Simulation summary

* one absorbed water molecule (undissociated or split into a hydroxyl pair) in an amorphous oxide with cation ratio In:Ga:Zn = 5:1:6, at a site beside a void where it rests at charge 0 as two hydroxyls, with O bonded to Zn at 2.01 Å, Zn at 2.18 Å, In at 2.21 Å, and O bonded to Ga at 2.04 Å, In at 2.35 Å, Zn at 2.38 Å: HSE06 (relaxed in HSE06) (remark: a learned potential made the glass; not checked against measurements, and a related check on crystals missed; one site in one model; includes a lasting rearrangement of the glass) ΔE(molecule → 2 OH) -0.51 eV
* single water molecule incorporated molecularly or as two hydroxyl groups in melt-quenched amorphous InGaZnO4 (270 K/ps), mean over sites beside voids: HSE (remark: a learned potential made the glass; not checked against measurements, and a related check on crystals missed) ΔE(molecule → 2 OH) -0.69 eV
* one added water molecule (whole or as two hydroxyls) in amorphous In-Ga oxide (In:Ga = 1:2), at a site beside a void where it rests at charge 0 as two hydroxyls, with O bonded to Ga at 1.86 Å, Ga at 2.09 Å, and O bonded to Ga at 1.89 Å, Ga at 2.07 Å: HISS (remark: a learned potential made the glass; not checked against measurements, and a related check on crystals missed; one site in one model; includes a lasting rearrangement of the glass) ΔE(molecule → 2 OH) -0.83 eV
* one added water molecule (whole or as two hydroxyls) in amorphous In-Ga oxide (In:Ga = 3:1), at a site beside a void where it rests at charge 0 as two hydroxyls, with O bonded to In at 2.17 Å, In at 2.21 Å, In at 2.23 Å, and O bonded to Ga at 1.86 Å, Ga at 2.17 Å: HISS (remark: a learned potential made the glass; not checked against measurements, and a related check on crystals missed; one site in one model) ΔE(molecule → 2 OH) -0.15 eV
* one added water molecule (whole or as two hydroxyls) in amorphous Ga-Zn oxide (Ga:Zn = 1:5), at a site beside a void where it rests at charge 0 as two hydroxyls, with O bonded to Zn at 1.95 Å, Zn at 1.96 Å, and O bonded to Zn at 2.02 Å, Ga at 2.05 Å, Zn at 2.06 Å: HSE (remark: a learned potential made the glass; not checked against measurements, and a related check on crystals missed; one site in one model) ΔE(molecule → 2 OH) -1.17 eV
* one absorbed water molecule (undissociated or split into a hydroxyl pair) in an amorphous oxide with cation ratio In:Ga:Zn = 10:1:1, at a site beside a void where it rests at charge 0 as two hydroxyls, with O bonded to In at 2.15 Å, In at 2.17 Å, and O bonded to In at 2.22 Å, In at 2.23 Å, In at 2.25 Å: HISS (remark: a learned potential made the glass; not checked against measurements, and a related check on crystals missed; one site in one model) ΔE(molecule → 2 OH) -1.59 eV
* one absorbed water molecule (undissociated or split into a hydroxyl pair) in an amorphous oxide with cation ratio In:Ga:Zn = 1:4:1, at a site beside a void where it rests at charge 0 as a whole molecule, with O bonded to In at 2.24 Å: HSE06 (relaxed in HSE06) (remark: a learned potential made the glass; not checked against measurements, and a related check on crystals missed; one site in one model) ΔE(molecule → 2 OH) 0.02 eV
* one added water molecule (whole or as two hydroxyls) in amorphous In-Ga oxide (In:Ga = 1:1), at a site beside a void where it rests at charge 0 as two hydroxyls, with O bonded to Ga at 1.87 Å, In at 2.08 Å, and O bonded to Ga at 2.03 Å, In at 2.17 Å: HSE (remark: a learned potential made the glass; not checked against measurements, and a related check on crystals missed; one site in one model) ΔE(molecule → 2 OH) -0.31 eV
* extra H2O (molecular or dissociated to form two hydroxyls) in amorphous Ga2O3, at a site beside a void where it rests at charge 0 as two hydroxyls, with O bonded to Ga at 1.88 Å, Ga at 1.95 Å, and O bonded to Ga at 1.99 Å, Ga at 2.03 Å: DD-PBE0 (remark: a learned potential made the glass; not checked against measurements, and a related check on crystals missed; one site in one model; includes a lasting rearrangement of the glass) ΔE(molecule → 2 OH) -0.43 eV
* one added water molecule (whole or as two hydroxyls) in amorphous In-Ga-Zn oxide (In:Ga:Zn = 1:3:2), at a site beside a void where it rests at charge 0 as two hydroxyls, with O bonded to Ga at 1.91 Å, Zn at 2.05 Å, and O bonded to Zn at 2.03 Å, Zn at 2.06 Å, In at 2.17 Å: HISS (remark: a learned potential made the glass; not checked against measurements, and a related check on crystals missed; one site in one model; includes a lasting rearrangement of the glass) ΔE(molecule → 2 OH) -1.50 eV
* one added water molecule (whole or as two hydroxyls) in amorphous Ga-Zn oxide (Ga:Zn = 2:1), at a site beside a void where it rests at charge 0 as two hydroxyls, with O bonded to Ga at 1.87 Å, Zn at 2.06 Å, and O bonded to Ga at 1.88 Å, Zn at 2.05 Å: DD-PBE0 (remark: a learned potential made the glass; not checked against measurements, and a related check on crystals missed; one site in one model) ΔE(molecule → 2 OH) -0.14 eV
* one added water molecule (whole or as two hydroxyls) in amorphous In-Zn oxide (In:Zn = 1:3), mean over sites beside voids: r²SCAN (remark: a learned potential made the glass; not checked against measurements, and a related check on crystals missed; the sites that gave a value needn't be typical) ΔE(molecule → 2 OH) -0.46 eV